First-principles data

Calculations on LaFe2C2 (#69) with HSEsol yield a near-Fermi-level density of states (DOS, window half-width ≈ 0.4 eV) of 0.321 states/eV per atom.
With DFT (LDA), we obtain for hcp Cd (P63/mmc) a near-Fermi-level density of states (DOS, window half-width ≈ 0.4 eV) of 0.224 states/eV per atom.
Calculations on WNi2Pt2 (C2/m) with DFT-r2SCAN yield a near-Fermi-level density of states (DOS, window half-width ≈ 0.4 eV) of 0.836 states/eV per atom, a maximum zone-centre phonon frequency ω_max of the modelled cell of 220.5 cm⁻¹ and an enthalpy of mixing ΔH_mix from the I4/m end members WNi4 and WPt4 of -42.08 meV/atom.
With vdW-DF-C09, we obtain for Sc4Zn3CdSn4 (#44) a near-Fermi-level density of states (DOS, window half-width ≈ 0.4 eV) of 0.426 states/eV per atom.
With DFT (LDA), we obtain for TaRu3 (#221) a near-Fermi-level density of states (DOS, window half-width ≈ 0.4 eV) of 1.080 states/eV per atom.
With DFT-PBEsol, we obtain for ordered Ga0.25Al0.75As (#10) a near-Fermi-level density of states (DOS, window half-width ≈ 0.4 eV) of 0.317 states/eV per atom.
Calculations on Sc4BiSb3Se4 (#107) with DFT-r2SCAN yield a near-Fermi-level density of states (DOS, window half-width ≈ 0.4 eV) of 0.447 states/eV per atom, a maximum zone-centre phonon frequency ω_max of the modelled cell of 237.0 cm⁻¹ and an enthalpy of mixing ΔH_mix from the P4/nmm end members ScSbSe and ScBiSe of 2.594 meV/atom.
With HSEsol, we obtain for Pt5Ga (P-1) a near-Fermi-level density of states (DOS, window half-width ≈ 0.4 eV) of 0.622 states/eV per atom.
Calculations on Nb4VZn (Amm2) with DFT (LDA) yield a near-Fermi-level density of states (DOS, window half-width ≈ 0.4 eV) of 1.093 states/eV per atom.
With r2SCAN+SOC, we obtain for Rh3AuZn2 (P4/mmm) a near-Fermi-level density of states (DOS, window half-width ≈ 0.4 eV) of 1.008 states/eV per atom.
Calculations on MgCd3Pd6Si2 (#160) with DFT-PBEsol yield a near-Fermi-level density of states (DOS, window half-width ≈ 0.4 eV) of 0.282 states/eV per atom, a Voigt–Reuss–Hill shear modulus of 56.94 GPa, a polycrystalline Young's modulus (Hill) of 151.0 GPa, a maximum zone-centre phonon frequency ω_max of the modelled cell of 423.3 cm⁻¹, a ν_VRH of 0.326 and a longitudinal wave speed cL in a polycrystal of 4.911 km/s.
Calculations on Ti3MoCuNi (#139) (+2% biaxial strain in the (110) plane, other dimensions held) with r2SCAN+rVV10 yield a near-Fermi-level density of states (DOS, window half-width ≈ 0.4 eV) of 1.068 states/eV per atom, a total energy per atom referenced to zero strain of 11.64 meV/atom and a mean in-plane stress (negative in compression) of 6.289 GPa.
Calculations on CaMgAgAu (Cm) with DFT-HSE06 yield a near-Fermi-level density of states (DOS, window half-width ≈ 0.4 eV) of 0.396 states/eV per atom and an enthalpy of mixing ΔH_mix from the R-3m end members CaMgAu2 and CaMgAg2 of -14.47 meV/atom.
With DFT-HSE06, we obtain for TaAlSn (Imma) a near-Fermi-level density of states (DOS, window half-width ≈ 0.4 eV) of 0.371 states/eV per atom, a Voigt–Reuss–Hill shear modulus of 52.86 GPa, a polycrystalline Young's modulus (Hill) of 135.0 GPa, a maximum zone-centre phonon frequency ω_max of the modelled cell of 321.7 cm⁻¹, a ν_VRH of 0.277 and a longitudinal wave speed cL in a polycrystal of 4.616 km/s.
Calculations on Pd3Ni3CuAu2In3 (#2) with DFT (LDA) (remark: doubtful: the average over energy may be far from the value at the Fermi level itself, and can even change the other way) yield a near-Fermi-level density of states (DOS, window half-width ≈ 0.4 eV) of 0.417 states/eV per atom.
Calculations on ordered Pd3Te0.5Se1.5 (#146) with DFT-PBEsol yield a near-Fermi-level density of states (DOS, window half-width ≈ 0.4 eV) of 0.369 states/eV per atom, a Voigt–Reuss–Hill shear modulus of 33.87 GPa, a polycrystalline Young's modulus (Hill) of 91.62 GPa, a maximum zone-centre phonon frequency ω_max of the modelled cell of 219.9 cm⁻¹, an enthalpy of mixing ΔH_mix from the R32 end members Pd3Te2 and Pd3Se2 of 2.719 meV/atom and a ν_VRH of 0.352.
Calculations on W2IrCu (#69) with DFT-HSE06 yield a near-Fermi-level density of states (DOS, window half-width ≈ 0.4 eV) of 0.668 states/eV per atom.
Calculations on Mn2BiSe (C2/m) with DFT-HSE06 yield a near-Fermi-level density of states (DOS, window half-width ≈ 0.4 eV) of 0.187 states/eV per atom, a degree of spin polarisation around EF of 27.94 % and a maximum spin magnetic moment on a single atom of 4.605 Bohr magnetons.
With DFT (LDA), we obtain for LiCu3 (Pm-3m) a near-Fermi-level density of states (DOS, window half-width ≈ 0.4 eV) of 0.291 states/eV per atom.
With LDA+U, we obtain for MgTi2O4 (Fd-3m) (+1% biaxial strain in the (110) plane) a near-Fermi-level density of states (DOS, window half-width ≈ 0.4 eV) of 0.557 states/eV per atom.
Calculations on BaSrRuCdO6 (#8) with PBEsol+SOC yield a near-Fermi-level density of states (DOS, window half-width ≈ 0.4 eV) of 0.403 states/eV per atom, a maximum spin magnetic moment on a single atom of 1.227 Bohr magnetons and a largest orbital moment magnitude on any atom of 0.091 Bohr magnetons.
With r2SCAN+SOC, we obtain for Ir6Zn3ZrAl2 (#71) (+1.5% biaxial strain in the (100) plane, other dimensions held) a near-Fermi-level density of states (DOS, window half-width ≈ 0.4 eV) of 0.244 states/eV per atom.
Calculations on HfNbTa2Ge2 (#63) (at 2.5 GPa) with r2SCAN+SOC yield a near-Fermi-level density of states (DOS, window half-width ≈ 0.4 eV) of 0.397 states/eV per atom.
With DFT-PBEsol, we obtain for ZrNbRuN3 (#182) a near-Fermi-level density of states (DOS, window half-width ≈ 0.4 eV) of 0.540 states/eV per atom, a Voigt–Reuss–Hill shear modulus of 123.2 GPa, a polycrystalline Young's modulus (Hill) of 323.3 GPa, an elastic stiffness c11 of 402.4 GPa, an elastic stiffness c12 of 209.6 GPa and an elastic stiffness c13 of 192.8 GPa.